P on Si's site in diamond cubic Si in Fd-3m was studied in HSE (remark: shallow levels aren't counted), where its q (only stable state) equals 1 e.
The point defect O(P) in orthorhombic CdSiAsP in I2_12_12_1, No. 24 was studied in r2SCAN with HSE06 band edges (remark: further charges may be stable), where its (+/-) defect level above the top of the valence band equals 1.35 eV and its (+/-) defect level below the bottom of the conduction band equals 0.49 eV.